{"compound": "outward diffusion of P at the Si-terminated ZrSi2(021) surface", "system": "axes c < a < b, 1.6 P atoms/nm², from its most stable site up to 2.58 Å deep to that on the surface", "method": "r²SCAN+rVV10 on rescaled rev-vdW-DF2 geometries", "remark": "not checked against measurements; a whole plane shifted sideways, so it may depend on the slab's size; metastable, as a structure with a displaced host atom lies over 1 eV lower; the saddle leads to a state with a displaced host atom; not the effective barrier, as the route passes a lower minimum that would trap the atom", "energy of the saddle point relative to the starting site, without zero-point energy [eV]": 0.41}
{"compound": "O in-diffusion at Co/Si-terminated CoSi2(110)", "system": "the most weakly bound atom of an adsorbed layer of 4.9 O atoms/nm² (4 per cell), with the others left on the surface, from its most stable site up to 2.15 Å deep to that 2.15 to 4.3 Å deep", "method": "r²SCAN+rVV10 on rescaled rev-vdW-DF2 geometries", "remark": "not checked against measurements; a whole plane shifted sideways, so it may depend on the slab's size; not the effective barrier, as the route passes a lower minimum that would trap the atom", "energy of the saddle point relative to the starting site, without zero-point energy [eV]": 0.76}